DFT results

Compound; Space group; Theory; Result
Sc6CS5; C2/m; r2SCAN meta-GGA; zz component of the C electric-field-gradient tensor in its principal axis system 0.02 ×10²¹ V/m²
Ga2(HPO3)3; P63/m; r2SCAN meta-GGA; "minimum hydrogen–phosphorus bond distance d_min 1.39 Å; minimum phosphorus–oxygen bond distance d_min 1.51 Å; minimum gallium–oxygen bond distance d_min 1.89 Å"